4H-germanium by DFT (r2SCAN) → calculated width of the largest electronic gap close to EF 0.246 eV, calculated energy gap between occupied and unoccupied states 0.246 eV